We ran r²SCAN on tetragonal Li2 Mn1 N2 (#115) and found that its density is 3.54 g/cm³, its energy above competing phases is 248 meV/atom, its cohesive energy is 3.58 eV/atom and its states at Fermi level is 0.46 per eV per atom. We ran r²SCAN on rhombohedral Cs2 F6 Ga1 Tl1 (#146) and found that its density is 5.35 g/cm³, its energy above competing phases is 39 meV/atom and its cohesive energy is 3.93 eV/atom.